First-principles data

| Crystal | System | Method | Remark | Result |
|---|---|---|---|---|
| Si(100)-(2×1), with one H on each dimer atom | reaction Si-H* + SiH4 → Si-SiH3* + H2 (ligand exchange on a hydrogen-ended surface), 1.18 nm² cell | HSE06-D3(BJ)//r²SCAN+rVV10 | its k-points omit Γ, so the gap may be too wide | calculated E_gap (thin slab, incl. surface states, before reaction) 2.12 eV; pre-reaction HOMO level of the slab relative to E_vac -5.50 eV; slab LUMO energy relative to vacuum before the reaction step -3.38 eV; calculated E_gap (thin slab, incl. surface states, TS) 2.13 eV; calculated E_LUMO − E_HOMO of the thin slab after the step (surface states counted, any volatile product removed) 2.13 eV; top of the slab's occupied states referenced to vacuum after the step once any gaseous product has left -5.52 eV |
| hydrogen-terminated Si(001)-2×1 surface | neutral N atom on Si's site, periodic cell with a 2.36 nm² cross section | HSE06-D3(BJ)//r²SCAN+rVV10 | includes a rearrangement of the surface; its k-points omit Γ, so the gap may be too wide | calculated gap of the thin slab with its surface states (with N in the third atomic layer (between the dimer rows)) 1.39 eV; highest occupied level of the slab (with N in the third atomic layer (between the dimer rows), relative to vacuum) -5.24 eV; lowest unoccupied level of the slab (with N in the third atomic layer (between the dimer rows), relative to vacuum) -3.86 eV; calculated gap of the thin slab with its surface states (with N in the third atomic layer (under a dimer row)) 1.46 eV; highest occupied level of the slab (with N in the third atomic layer (under a dimer row), relative to vacuum) -5.07 eV; lowest unoccupied level of the slab (with N in the third atomic layer (under a dimer row), relative to vacuum) -3.61 eV |
| β-Si3N4(0001) slab capped with 6.0 NH2/nm² and 6.0 NH/nm² | etch step (*N)2(*NH)Ge(NH2) + HCl(g) → (*N)2(*NH)GeCl + NH3(g) (HCl replacing NH2; Ge in place of the reacting Si atom), periodic slab with a lateral area of 1.50 nm² | r²SCAN+rVV10 | - | calculated electronic gap of the starting thin slab model, counting surface states 3.70 eV; calculated post-step slab gap (thin slab, incl. surface states, free of gaseous products) 3.90 eV |
| (101) surface of α-cristobalite SiO2 with a single-silanol density of 4.9 nm⁻² | etch step (*O)3Hf(OH) + HF(g) → (*O)3HfF + H2O(g) (HF replacing OH; Hf in place of the reacting Si atom), periodic slab with a lateral area of 1.63 nm² | HSE06-D3(BJ)//r²SCAN+rVV10 | - | calculated electronic gap of the starting thin slab model, counting surface states 7.62 eV; E_HOMO (slab, before reaction, vs. vacuum) -9.07 eV; lowest unoccupied level of the slab relative to the vacuum level before reaction -1.45 eV; calculated post-step slab gap (thin slab, incl. surface states, free of gaseous products) 7.66 eV; position of the slab's highest occupied electronic level after the step and loss of any gaseous product (vacuum level set to zero) -9.10 eV; vacuum-referenced energy of the slab's lowest unoccupied state after reaction and desorption of any volatile product -1.44 eV |
| slab of Si0.5Ge0.5(100) with OH and H bonded to the Si and Ge atoms of each dimer, respectively, on alternating sides of the row | etch step (*Ge)(*GeH)(*Si)Si(OH) + HF(g) + HF(g) → (*GeH)(*Si)SiF(OH) + *GeH + HF(g) (HF breaking the Si-Ge back bond, with a second HF as the proton's relay), reactant geometry at Si: r(Si–O) = 1.66, r(Si–Si) = 2.36, r(Si–Ge) = 2.39 and 2.47 Å, scissile bond 2.39 Å, A_cell = 1.22 nm² | r²SCAN+rVV10 | its k-points omit Γ, so the gap may be too wide; one random arrangement of the alloy | calculated electronic gap of the starting thin slab model, counting surface states 1.49 eV; calculated electronic gap of the thin slab model at the TS geometry, counting surface states 1.55 eV; calculated post-step slab gap (thin slab, incl. surface states, free of gaseous products) 1.63 eV |
| Ge(100)-(2×1), with one H on each dimer atom | etch step (*Ge)GeF3 + HCl(g) → *GeH + GeClF3(g) (HCl breaking the last Ge-Ge back bond; once the site has reacted with 2 HF), 1.28 nm² cell | HSE06-D3(BJ)//r²SCAN+rVV10 | its k-points omit Γ, so the gap may be too wide | calculated electronic gap of the starting thin slab model, counting surface states 1.85 eV; E_HOMO (slab, before reaction, vs. vacuum) -5.67 eV; lowest unoccupied level of the slab relative to the vacuum level before reaction -3.82 eV |